With PBEsol on HSE06 geometries, we obtain for the (Zn_In–Ti_In) defect complex in cubic In2O3 (charge +1, spin 1/2, on the In site with 6 O at a mean 2.19 Å and the In site with 6 O at a mean 2.19 Å, about C1 symmetry, nucleus: In with 6 O at 2.12 to 2.29 Å, 4.79 Å from the atom with the most spin) (remark: a lower, rearranged state exists) a quadrupolar coupling constant C_Q of ¹¹⁵In of -114 MHz and a spin density integrated over the atom's Voronoi cell of 0.002 electrons.